compound  system  method  remark  Gibbs energy rise at 25 °C (between the two points that set ωB97M-V's barrier) [kJ/mol]
Si-Cl cleavage in Si(SiH₃)₃-Cl by F⁻ (halogen-etched Si cluster model, aqueous)  4 further explicit waters, etchant at 1 mol/L, associative path  B3LYP-D4/C-PCM  this method missed its lab check; rough, as its top isn't a saddle  38.5
oxidation of the Si–Si bond in the silicon cluster model SiH(SiH₃)F-SiH₃ by ClO⁻ in aqueous solution  3 further explicit waters, etchant at 1 mol/L, multistep oxidation  B3LYP-D4/C-PCM  this method missed its lab check; only the oxidant's O transfer was searched, and its Cl transfer may be much faster  13.8
aqueous Cd(OH)(H₂O)₂-TeH + HCl reaction (Cd–Te cleavage, CdTe cluster model)  3 further explicit waters, etchant at 1 mol/L, its parts already together, a path on which the metal first binds the new group  B3LYP-D4/C-PCM  this method missed its lab check; the metal has fewer neighbors than in many solids, so may react far more easily than its film; the metal may hold too few waters; ωB97M-V's barriers on metals are below measured ones  69.8
Si-O bond cleavage of cluster SiH(GeH₃)₂-OH (modelling SiGe) by aqueous OH⁻  3 further explicit waters, etchant at 1 mol/L, associative path  B3LYP-D4/C-PCM  this method missed its lab check  67.9
Ge–Si bond oxidation by aqueous H₂O₂/NH₃ in the GeH(OH)₂-SiH₃ cluster model of SiGe  3 further explicit waters, etchant at 1 mol/L, its parts already together, multistep oxidation  B3LYP-D4/C-PCM  this method missed its lab check; ωB97M-V's barriers for Ge and SiGe are far above those from measured etch rates  43.9
wet-etch step cleaving the Ge-H bond of GeH(SiH₃)₂-H (SiGe cluster model) with OH⁻ and N(CH₃)₄⁺ in water  3 further explicit waters, etchant at 1 mol/L, its parts already together, direct path with no adduct  B3LYP-D4/C-PCM  this method missed its lab check; rough, as its top isn't a saddle; ωB97M-V's barriers for Ge and SiGe are far above those from measured etch rates  147.7
Si–Ge bond oxidation in Si(GeH₃)(OH)F-GeH₃ (SiGe cluster model) by aqueous H₂O₂  3 further explicit waters, etchant at 1 mol/L, multistep oxidation  B3LYP-D4/C-PCM  this method missed its lab check; ωB97M-V's barriers for Ge and SiGe are far above those from measured etch rates  67.7